Calculated properties

Compound	Symmetry	Method	Remark	Formation energy [eV/atom]
AlB3As4	C2/m	PET-OMat-S (machine-learned potential)	doubtful: it includes the strain energy of another functional's geometry	0.10